Q: What does r2SCAN+U+rVV10 give for TlMnBr4 in P-1?
A: The computed least direct gap is 0.44 eV and the computed band gap with spin-orbit coupling is 0.23 eV.

Task: estimate the r²SCAN result for MgPtGa in P63/mmc.
Answer: formation energy -0.7 eV per atom

Q: What does r2SCAN+rVV10 give for Ba2Ag3InBi4 in P-4m2?
A: The interband ε2 (3 eV) is 13 and the interband ε2 (5 eV) is 5.6.

Q: What does r²SCAN give for Pd5GaTe in P4/mmm?
A: The nearest neighbours (Pd–Te) is 2.70 Å, the nearest neighbours (Pd–Ga) is 2.72 Å and the nearest neighbours (Pd–Pd) is 2.72 Å.

Q: What does r2SCAN shifted to the HSE06 gap give for BaCdV2O7 in Pnma?
A: The refractive index at 589 nm (along a) is 2.05, the refractive index at 589 nm (along b) is 2.06 and the refractive index at 589 nm (along c) is 2.01.

Task: estimate the HSE06 result for Ni3PdO6 in R3.
Answer: sizes of the largest moments within atomic spheres (Ni) 1.67 μB

Q: What does r2SCAN+rVV10 give for BaLa3Se4 in Cmmm?
A: The mean Bader basin volume (Ba) is 26.4 Å³, the mean Bader basin volume (La) is 24.1 Å³ and the mean Bader basin volume (Se) is 34.7 Å³.

Q: What does r²SCAN give for SrIr2Zn5 in Immm?
A: The states at the Fermi level per eV per atom of its element (Sr 4d) is 0.47, the states at the Fermi level per eV per atom of its element (Ir 5d) is 0.41 and the states at the Fermi level per eV per atom of its element (Zn 3d) is 0.010.